B2 CoAl in Pm-3m, +1% uniaxial strain along [001]; optB86b-vdW (remark: doubtful); average electron speed at the Fermi level: 2.877 10⁵ m/s